First-principles data

DFT-LDA predicts that NbO2 (space group Pa-3) has a near-Fermi-level density of states (DOS, window half-width ≈ 0.4 eV) of 0.760 states/eV per atom.